DFT (r2SCAN) predicts that the (100) surface of Mg8AgZn2 [C2/m] (ending in MgZn over Mg) has a surface energy of 0.87 J/m². DFT (r2SCAN) predicts that Eu₂AuGe₃(111) [Fmmm] (outermost layer AuGe, subsurface 2 Eu) has a surface energy of 0.75 J/m². DFT (r2SCAN) gives Hf₃Ge₂(100) [P4/mbm] (outermost layer half a layer of Hf, subsurface Ge) a surface energy of 2.01 J/m². DFT (r2SCAN) gives black zinc diphosphide(110) (outermost layer 2 Zn, subsurface ZnP) a surface energy of 0.62 J/m². DFT (r2SCAN) predicts that Ca₃Au₂Ga₄(001) [C2/m] (outermost layer CaGa, subsurface Au) has a surface energy of 0.89 J/m². DFT (r2SCAN) predicts that Sm₃Os(001) [Pnma] (outermost layer Os, subsurface Sm) has a surface energy of 1.20 J/m². DFT (r2SCAN) predicts that the (0001) surface of HoHg3 [P63/mmc] (ending in HoHg3 over HoHg3) has a surface energy of 0.74 J/m². DFT (r2SCAN) predicts that the (10-11) surface of AlB2-type MgB2 [P6/mmm] (ending in B over Mg) has a surface energy of 1.89 J/m². DFT (r2SCAN) gives the (103) surface of CaRh2P2 [I4/mmm] (ending in Rh over P) a surface energy of 0.83 J/m². DFT (r2SCAN) gives Co₃GaGe₂(0001) [P6/mmm] (outermost layer half a layer of Ge, subsurface Co₃Ga) a surface energy of 1.64 J/m². DFT (r2SCAN) predicts that Y₆VO₁₂(213̄1) [R3̄] (outermost layer O, subsurface O and 2 O) has a surface energy of 0.67 J/m². DFT (r2SCAN) predicts that MoCoP(001) [Pnma] (outermost layer Mo, subsurface P) has a surface energy of 2.53 J/m².